First-principles data

| Compound | Case | Method | Result |
|---|---|---|---|
| AlMeCl2 adsorbed on bare Co(0001) | coverage 1.19 per nm², reacted: split into AlCH3 (on Co) and 2 × Cl (on Co), 2 Al-Cl bonds opened | r²SCAN+rVV10 | shortest bond from adsorbate Al to surface Co 2.41 Å; shortest bond from adsorbate Cl to surface Co 2.33 Å |
| CpAl(CH₃CH(CH₂)CH₃)2 on Al/Co-terminated CoAl(110) | - | rev-vdW-DF2 | shortest bond from adsorbate Al to surface Co 2.44 Å; shortest bond from adsorbate Al to surface Al 2.64 Å; shortest bond from adsorbate H to surface Co 1.77 Å; shortest bond from adsorbate C to surface Co 2.06 Å; shortest bond from adsorbate C to surface Al 2.21 Å; longest Al-C bond length within the adsorbate 2.21 Å |
| AlCl3 adsorbed on the clean Si-Co-Si-terminated CoSi2(111) surface | molecularly adsorbed at 0.91 per nm² | vdW-DF2 | shortest bond from adsorbate Al to surface Co 2.52 Å |